DFT results

HISS predicts that an As dangling bond (backed by two Ga and one In) with S in place of the As near the interface of Al2O3 on In0.5Ga0.5As(110) (0.6 Å into the In0.5Ga0.5As from interface 1, the upper (110) face of In0.5Ga0.5As against Al2O3) (remark: one site in one model; the defect moves or rebonds away from this site; not checked against measurements) has a passivation reaction energy (negative if exothermic) exchanging atoms with orthorhombic S8 and grey As (Fermi level at mid-gap of In0.5Ga0.5As) of -0.71 eV.